Q: What does HISS + one-dimensional multiphonon theory with HSE06 coupling give for a Bi-on-Hf substitution (Bi_{Hf}) in m-HfO2 (net magnetization 1 μB (q = 0), 0 μB (q = -1)) (remark: one charge is never the lowest (negative U); the host also self-traps holes; other routes probably dominate; such values missed their lab check badly, and real capture can be far faster)?
A: The hole capture cross section by direct multiphonon emission at room temperature for the defect in charge state -1 is 1.2e-21 cm².

Q: What does r²SCAN+rVV10 give for one CH4 molecule in a-SiO2 with a low mass density (transition-state structure in the ring of 10 Si and 10 O forming one cell's limiting constriction, whose centre lies 2.07 Å from the nearest atom of the undistorted network, shortest contact 2.31 Å from guest H to host O) (remark: the glass is a bond-switching model)?
A: The 7th largest harmonic wavenumber of the guest species with the host immobilized is 1340 cm⁻¹, the 8th largest harmonic wavenumber of the guest species with the host immobilized is 1340 cm⁻¹, the 9th largest harmonic wavenumber of the guest species with the host immobilized is 1330 cm⁻¹, the 10th largest harmonic wavenumber of the guest species with the host immobilized is 470 cm⁻¹, the 11th largest harmonic wavenumber of the guest species with the host immobilized is 340 cm⁻¹ and the 12th largest harmonic wavenumber of the guest species with the host immobilized is 340 cm⁻¹.

Task: estimate the r²SCAN on r²SCAN+rVV10 geometries result for the reaction Si-C + CH3OH → Si-OCH3 + H-C of one molecule with one Si-C bond in a-SiCN:H with 39 at.% H (modeled as Si36N22C28H54) (averaged over 3 representative bonds) (remark: the same calculation in r2SCAN+rVV10 missed its lab check on reaction energies; the glass is a bond-switching model; many such bonds gave no path).
Answer: energy of reaction from the separated gas molecule and glass, negative when energetically favored 1.07 eV

Q: What does r²SCAN-D4//ωB97X-D3(BJ) give for the reactant complex of the gas-phase reaction CH3CH2OH + Si(OH)3(Si(OH)3) → SiH(OH)3 + Si(OH)3(OCH2CH3) (singlet; second reactant: a molecular model of an oxygen vacancy, which is an Si-Si bond; surface modeled: silica) (remark: not checked against measurements)?
A: The enthalpy at 298 K with respect to the infinitely separated reactants is -48.4 kJ mol⁻¹.

Task: estimate the r2SCAN result for Al vacancy in Zr4Al3 (space group P6/mmm) (remark: not checked against measurements; a lower path may exist).
Answer: migration volume along c 18.4 Å³, ν* (Vineyard), ∥ c 930 THz and magnitude of the imaginary frequency at the saddle point along c 5.2 THz

Task: estimate the ωB97M-V//r²SCAN+rVV10 result for the reaction Mg* + 2 Cl* + 2 THF(g) → Mg vacancy + MgCl2(THF)2(g) at a top Mg atom (originally bonded to 5 Cl) on (10-14) MgCl2 surface (cell area 1.56 nm²) (remark: not checked against measurements).
Answer: net reaction energy per atom removed 0.92 eV

Task: estimate the CCSD(T)//ωB97X-D3(BJ) result for the gas-phase protolysis Ni(CH2CHCH2)Cp + HI → Ni(CH2CHCH2)I + CpH (remark: the same calculation in ωB97M-V missed its lab check on transition metals' reaction enthalpies; a large T1 diagnostic).
Answer: enthalpy of reaction at 298 K 43.5 kJ mol⁻¹

Q: What does detailed balance with unit sticking on optB88-vdW//rev-vdW-DF2 give for adsorbed PH3 on Ni/Si-terminated NiSi(111) (remark: the same calculation in rev-vdW-DF2 missed its lab check on binding energies)?
A: The log10 of the desorption rate constant in s⁻¹ at 200 °C is 8.5, the log10 of the desorption rate constant in s⁻¹ at 300 °C is 9.7 and the log10 of the desorption rate constant in s⁻¹ at 400 °C is 10.6.

Q: What does PBE0-D3(BJ)/SMD//B3LYP-D4 give for Cl2 oxidation of the Ge–Ge linkage of GeH2(GeH3)-GeH3 (a molecular model of germanium) in water (microsolvated by 3 additional waters, 1 mol/L etchant, concerted oxidation) (remark: this method missed its lab check; ωB97M-V's barriers for Ge and SiGe are far above those from measured etch rates)?
A: The Gibbs free energy barrier at 25 °C (largest rise from the reactants or any preceding minimum) is 72.9 kJ mol⁻¹ and the log10 k (Eyring, per bond, k in s⁻¹, 25 °C, 1 M etchant) is 0.0.

Q: What does a collision-limit estimate on CCSD(T)//PBE0-D3(BJ) with Lindemann falloff give for the gas-phase reaction CH3NHCN → CH3 + NHCN (remark: not checked against measurements; the program warned about an electronic state)?
A: The log₁₀ kub (s⁻¹), upper bound at T = 300 °C and p(N2) = 100 Pa is -11.9.

Task: estimate the r2SCAN result for a F-on-C substitution complexed with a Ga-on-Si substitution (F_{C}–Ga_{Si}) in 4H-CSi (4H polytype, charge 0, Cs symmetry, atom: the defect's F, with 1 Si and 1 Ga as neighbours).
Answer: on-site IFC along the stiffest principal axis (rest of the lattice fixed) 24.1 eV/Å², self-force constant along the middle principal axis with the rest of the lattice frozen 5.62 eV/Å² and self-force constant along the softest principal axis with the rest of the lattice frozen 3.41 eV/Å²

Task: estimate the LAK on r²SCAN geometries result for an O atom (bonded to 1 In, 1 Ga and 2 Zn; 3.78 Å from the defect) at an O vacancy (charge +2; the missing O was bonded to 1 In, 1 Ga and 2 Zn; nearest metals Ga at 2.0 Å, Zn at 2.1 Å, Zn at 2.2 Å, In at 2.4 Å and Ga at 3.5 Å) in a-InGaZnO4 (remark: such values missed their lab check; a learned potential made the glass; the sign means little, as η is near 1).
Answer: electric quadrupole coupling constant C_Q of the O-17 nucleus -2.24 MHz